First-principles data

Crystal; System; Method; Remark; O 1s binding energy shift in the initial-state approximation, relative to the O mean in the pristine film [eV]; O 1s BE shift (initial state only, same atom, defective minus pristine) [eV]
amorphous In-Ga-Zn-O (In:Ga:Zn = 3:2:1); "O atom (bonded to 1 In and 2 Ga; to 2 In and 2 Ga without the defect; 1.54 Å from the defect) at an O vacancy (charge +2; the missing O was bonded to 1 In and 2 Ga; nearest metals Ga at 1.9 Å, Ga at 2.1 Å, In at 2.1 Å, In at 3.3 Å and Ga at 3.5 Å)"; r2SCAN meta-GGA; "not checked against measurements; a learned potential made the glass; includes a lasting rearrangement of the glass; without the cell's charged background, about 0.2 eV higher per unit of positive charge; with the core hole its sign may differ"; 1.08; 0.74
amorphous In-Ga-Zn oxide (In:Ga:Zn = 2:1:3); "O atom (bonded to 3 In; 2.97 Å from the defect) at an O vacancy (charge +2; the missing O was bonded to 3 In and 1 Zn; nearest metals In at 2.1 Å, In at 2.4 Å, In at 2.7 Å, Zn at 2.8 Å and Zn at 3.4 Å)"; r2SCAN meta-GGA; "not checked against measurements; a learned potential made the glass; includes a lasting rearrangement of the glass; without the cell's charged background, about 0.2 eV higher per unit of positive charge; with the core hole its sign may differ"; -0.19; 0.45
amorphous Ga-Zn mixed oxide with a molar Ga-to-Zn ratio of 2:1; "O atom (bonded to 1 Ga and 3 Zn; 3.90 Å from the defect) at interstitial H (charge -1; as a hydroxyl; nearest metals Ga at 2.2 Å, Ga at 2.2 Å, Zn at 2.4 Å, Ga at 2.9 Å and Ga at 3.1 Å)"; r2SCAN meta-GGA; "not checked against measurements; a learned potential made the glass; metals trap two of the electrons; without the cell's charged background, about 0.2 eV higher per unit of positive charge; with the core hole its sign may differ"; 0.34; 0.21
amorphous In-Zn mixed oxide with a molar In-to-Zn ratio of 5:1; "O atom (bonded to 3 In; 3.91 Å from the defect) (the higher in shift of 2 such) at interstitial H (charge -1; as a hydroxyl; nearest metals In at 2.5 Å, In at 2.6 Å, In at 2.6 Å, In at 2.8 Å and In at 2.9 Å)"; r2SCAN meta-GGA; "not checked against measurements; a learned potential made the glass; it may ionize in a larger cell; metals trap two of the electrons, and in HSE06 such forms are almost never as stable as charge +1; without the cell's charged background, about 0.2 eV higher per unit of positive charge; with the core hole its sign may differ"; -0.18; 0.05